When the gas-phase reaction Hf(CH3O)(MeCp)2(CH3) + SiH3OSiOSiH3 → Hf(Si(CH3)(OSiH3)2)(CH3O)(MeCp)2 (second reactant: a molecular model of a twofold Si, which is a silylene; surface modeled: silica) is calculated with transition-state theory with Eckart tunneling on ωB97M-V//ωB97X-D3(BJ) (remark: not checked against measurements; overstated, as the saddle lies below the reactants), the log10 of the reaction probability per collision (100 °C, high-pressure limit) is -6.5, the log10 of the reaction probability per collision (200 °C, high-pressure limit) is -6.7, the log10 of the reaction probability per collision (300 °C, high-pressure limit) is -6.8 and the log10 of the reaction probability per collision (400 °C, high-pressure limit) is -6.9.
When an ordered monolayer of the sulfonic acid C8H18O3S (R-SO3H → RSO3* + H*, R = octyl, H* on a surface anion) on bare AlN(10-10) surface (2.59 molecules per nm², 2 per cell) is calculated with rev-vdW-DF2 (remark: not checked against measurements), the reaction energy per molecule (from the uncoated surface and the gas, negative if favourable) is -5.46 eV and the reaction energy per area (from the uncoated surface and the gas, negative if favourable) is -14.1 eV/nm².
When Sr incorporated on the Al sublattice in monoclinic scandium aluminum nitride ScAl7N8 (Cm) (an ordered alloy, on the 2a site with 4 N neighbours at a mean 1.91 Å, with the pure elements as reservoirs) is calculated with hybrid DFT (HSE06) (remark: not checked against measurements), the formation energy with Fermi level in mid gap is 3.91 eV, the most stable charge with Fermi level in mid gap is -1 e, the formation energy with Fermi level at valence band top (charge 0) is 5.30 eV and the formation energy with Fermi level at valence band top (charge -1) is 6.59 eV.
When an O atom (bonded to 1 In and 2 Ga; 2.92 Å from the defect) at an O vacancy holding two H (charge +2; as one H on metal and a hydroxyl; the missing O was bonded to 1 In and 2 Ga; nearest metals Ga at 1.8 Å, In at 2.2 Å, Ga at 2.5 Å, Ga at 3.4 Å and Ga at 3.8 Å) in amorphous In-Ga-Zn-O (In:Ga:Zn = 2:3:1) is calculated with HSE06 on r2SCAN geometries (remark: such values missed their lab check; a learned potential made the glass), the quadrupole coupling C_Q of ¹⁷O is 6.09 MHz.